Computed values

Al2SiO5/GaN(0001) interface with a nearby nitrogen vacancy, 0.8 Å from the Al2SiO5/N-face GaN(000-1) interface (interface 2), on the GaN side by TASK (remark: one site in one model; shallow levels aren't counted; includes a wider rearrangement of the stack) => equilibrium charge state with EF = E_VBM of GaN 3 e, stable charge state at the CBM of GaN -1 e